r²SCAN's bands fitted to HSE06's (with spin-orbit coupling) gives BaCu2GeS4 (P3121) (temperature: 600, bands: hse06, doping: 19) a bandgap of the input band structure (HSE06 with spin-orbit coupling, negative if the bands overlap) of 2.46 eV.
r²SCAN's bands fitted to HSE06's (with spin-orbit coupling) predicts that Zn3Te2Se (Imm2) (temperature: 900, bands: hse06, doping: 19) has a bandgap of the input band structure (HSE06 with spin-orbit coupling, negative if the bands overlap) of 1.91 eV.
r²SCAN's bands fitted to HSE06's (with spin-orbit coupling) predicts that chalcopyrite zinc silicon arsenide (I-42d) (temperature: 600, bands: hse06, doping: 20) has a bandgap of the input band structure (HSE06 with spin-orbit coupling, negative if the bands overlap) of 1.68 eV.
r²SCAN's bands fitted to HSE06's (with spin-orbit coupling) predicts that SnBi4Te7 (P-3m1) (temperature: 600, bands: hse06, doping: 20) has a bandgap of the input band structure (HSE06 with spin-orbit coupling, negative if the bands overlap) of 0.11 eV.
r²SCAN's bands fitted to HSE06's (with spin-orbit coupling) predicts that PtZnNa2O4 (P2/c) (temperature: 600, bands: hse06, doping: 19) has a bandgap of the input band structure (HSE06 with spin-orbit coupling, negative if the bands overlap) of 3.65 eV.
r²SCAN's bands fitted to HSE06's (with spin-orbit coupling) predicts that In4(P2S6)3 (P21/c) (temperature: 900, bands: hse06, doping: 19) has a bandgap of the input band structure (HSE06 with spin-orbit coupling, negative if the bands overlap) of 2.54 eV.
r²SCAN's bands fitted to HSE06's (with spin-orbit coupling) predicts that GaMgAgTe3 (Cm) (temperature: 600, bands: hse06, doping: 19) has a bandgap of the input band structure (HSE06 with spin-orbit coupling, negative if the bands overlap) of 0.97 eV.
r²SCAN's bands fitted to HSE06's (with spin-orbit coupling) gives Sr3P14 (P21/c) (temperature: 600, bands: hse06, doping: 19) a bandgap of the input band structure (HSE06 with spin-orbit coupling, negative if the bands overlap) of 2.54 eV.
r²SCAN's bands fitted to HSE06's (with spin-orbit coupling) predicts that SnMgP2 (I-42d) (temperature: 600, bands: hse06, doping: 21) has a bandgap of the input band structure (HSE06 with spin-orbit coupling, negative if the bands overlap) of 2.14 eV.
r²SCAN's bands fitted to HSE06's (with spin-orbit coupling) gives BeMgSi2P4 (I-4) (temperature: 900, bands: hse06, doping: 19) a bandgap of the input band structure (HSE06 with spin-orbit coupling, negative if the bands overlap) of 1.95 eV.
r²SCAN's bands fitted to HSE06's (with spin-orbit coupling) predicts that BaZnS2 (Pnma) (temperature: 600, bands: hse06, doping: 19) has a bandgap of the input band structure (HSE06 with spin-orbit coupling, negative if the bands overlap) of 2.78 eV.
r²SCAN's bands fitted to HSE06's (with spin-orbit coupling) gives In5TlS7 (P21/m) (temperature: 900, bands: hse06, doping: 19) a bandgap of the input band structure (HSE06 with spin-orbit coupling, negative if the bands overlap) of 1.22 eV.
r²SCAN's bands fitted to HSE06's (with spin-orbit coupling) predicts that Al2SiTe (I-42d) (temperature: 900, bands: hse06, doping: 19) has a bandgap of the input band structure (HSE06 with spin-orbit coupling, negative if the bands overlap) of 1.39 eV.
r²SCAN's bands fitted to HSE06's (with spin-orbit coupling) gives cinnabar (mercury sulfide) (P3221) a bandgap of the input band structure (HSE06 with spin-orbit coupling, negative if the bands overlap) of 2.11 eV.
r²SCAN's bands fitted to HSE06's (with spin-orbit coupling) predicts that AgGaTe2 (I-42d) (temperature: 900, bands: hse06, doping: 19) has a bandgap of the input band structure (HSE06 with spin-orbit coupling, negative if the bands overlap) of 0.99 eV.
r²SCAN's bands fitted to HSE06's (with spin-orbit coupling) predicts that BiInSe3 (R3m) (temperature: 600, bands: hse06, doping: 19) has a bandgap of the input band structure (HSE06 with spin-orbit coupling, negative if the bands overlap) of 0.64 eV.
r²SCAN's bands fitted to HSE06's (with spin-orbit coupling) predicts that rock-salt cadmium sulfide (Fm-3m) has a bandgap of the input band structure (HSE06 with spin-orbit coupling, negative if the bands overlap) of 1.23 eV.
r²SCAN's bands fitted to HSE06's (with spin-orbit coupling) gives ZnCd2Te3 (Cc) (temperature: 900, bands: hse06, doping: 19) a bandgap of the input band structure (HSE06 with spin-orbit coupling, negative if the bands overlap) of 1.46 eV.
r²SCAN's bands fitted to HSE06's (with spin-orbit coupling) predicts that Cd4CsP3 (P4/mmm) (temperature: 900, bands: hse06, doping: 19) has a bandgap of the input band structure (HSE06 with spin-orbit coupling, negative if the bands overlap) of 1.20 eV.
r²SCAN's bands fitted to HSE06's (with spin-orbit coupling) gives zinc-blende GeSi (F-43m) (temperature: 300, bands: hse06, doping: 19) a bandgap of the input band structure (HSE06 with spin-orbit coupling, negative if the bands overlap) of 1.04 eV.
r²SCAN's bands fitted to HSE06's (with spin-orbit coupling) predicts that rutile tin dioxide has a bandgap of the input band structure (HSE06 with spin-orbit coupling, negative if the bands overlap) of 2.86 eV.
r²SCAN's bands fitted to HSE06's (with spin-orbit coupling) gives molybdenum ditelluride (R3m) (temperature: 900, bands: hse06, doping: 21) a bandgap of the input band structure (HSE06 with spin-orbit coupling, negative if the bands overlap) of 0.87 eV.